Simulation summary

[r2SCAN+rVV10] K2Se (110) on top of CuGaSe2 (110): interfacial work of separation = 0.621 J m-2, minimum distance across the interface d_min = 2.37 Å, interface dipole potential = -2.02 eV